First-principles data

At the MACE-MPA-0 (machine-learned potential) level, ScPt2Zn [P4/mmm] shows an E_form of -0.97 eV/atom.